First-principles data

CsMo3S3 in P63/m, hexagonal, Sb replacing Mo (SbMo), 1 in 12 / CAM-B3LYP / calculated gap between the highest occupied and lowest unoccupied levels: 2.834 eV / total spin magnetic moment of the cell: 1 μ_B / maximum local spin moment: 0.318 μ_B
Sn4SeTe3 in P2/c, monoclinic, neutral Sn antisite on the Se site (SnSe), 32-atom cell / DFT-HSE06 (remark: doubtful: the cells may differ in a second way, such as a distortion that only some of them made, so their differences needn't come from the stated change) / calculated gap between the highest occupied and lowest unoccupied levels: 0.000 eV
MgTaRuIr in F-43m, cubic, Li replacing Mg (LiMg), 1 in 8 / DFT-PBEsol / calculated gap between the highest occupied and lowest unoccupied levels: 0.000 eV
orthorhombic SnSe in Pnma, orthorhombic, Cl replacing Se (ClSe), 25% Cl / DFT-HSE06 / calculated gap between the highest occupied and lowest unoccupied levels: 0.000 eV
Zr2TiPd2Ni2As4 in P1, triclinic, neutral Ni self-interstitial (Ni_i), 33-atom cell / DFT-PBEsol / calculated gap between the highest occupied and lowest unoccupied levels: 0.000 eV
Ni5AsTe2, P replacing As (PAs) in a sheet, 1 in 4 / DFT-PBEsol / calculated gap between the highest occupied and lowest unoccupied levels: 0.000 eV
Nb3S5 in P1, triclinic, Ta replacing Nb (TaNb) (site 3 of 6), 1 in 12 / HISS / calculated gap between the highest occupied and lowest unoccupied levels: 0.024 eV
SrVP2O8 in C2/m, N substituting for O (site 2 of 3), 1 in 24 / DFT-HSE06 / calculated gap between the highest occupied and lowest unoccupied levels: 1.231 eV / total spin magnetic moment of the cell: 2 μ_B / maximum local spin moment: 0.989 μ_B
Ba3GeO5 in P-43m, cubic, Al replacing Ge (AlGe), 1 in 4 / DFT-HSE06 / calculated gap between the highest occupied and lowest unoccupied levels: 0.000 eV / total spin magnetic moment of the cell: 1 μ_B / maximum local spin moment: 0.216 μ_B
CuC2N3 in Cmcm, orthorhombic, Pd replacing Cu (PdCu), 1 in 6 / GW (G0W0 from r2SCAN) / calculated gap between the highest occupied and lowest unoccupied levels: 1.496 eV
palmierite-type Ba3Nb2O8 in R-3m, rhombohedral, Rh replacing Nb (RhNb), 1 in 4 / DFT-HSE06 / calculated gap between the highest occupied and lowest unoccupied levels: 2.599 eV
CuAsO4 in I-4, tetragonal, neutral interstitial H (H_i), 24-atom cell / optB86b-vdW / calculated gap between the highest occupied and lowest unoccupied levels: 0.210 eV
SiSe2 in P21/c, monoclinic, Pb replacing Si (PbSi) (site 2 of 2), 1 in 8 / DFT-HSE06 / calculated gap between the highest occupied and lowest unoccupied levels: 1.514 eV
Pb4S3Se in R-3m, neutral S vacancy (site 2 of 2), 32-atom cell / DFT-PBEsol / calculated gap between the highest occupied and lowest unoccupied levels: 0.000 eV
Sr2PbSnO6 in P21/c, monoclinic, Bi replacing Pb (BiPb), 1 in 4 / TASK / calculated gap between the highest occupied and lowest unoccupied levels: 0.000 eV
SnSi3 in P-4m2, tetragonal, neutral Si vacancy (VSi) (site 3 of 5), 24-atom cell / BLYP / calculated gap between the highest occupied and lowest unoccupied levels: 0.000 eV